ordered Hf₀.₅Zr₀.₅O₂ (Pc, no. 7), lanthanum-fluorine pair (LaHf–FO), polar orthorhombic phase, Hf and Zr in alternate (001) planes, charge -1, spin 1/2, on the O site with 1 Hf and 2 Zr at a mean 2.11 Å, about C1 symmetry, nucleus: F with 2 Zr at 2.16 to 2.19 Å and 1 La at 2.44 Å, part of the defect, 2.16 Å from the atom with the most spin / HSE06 (remark: in a test radical the isotropic part was over 25% off the all-electron value) / isotropic ¹⁹F hyperfine coupling a -2.64 MHz / axial ¹⁹F hyperfine coupling b (A∥ = a + 2b) 6.92 MHz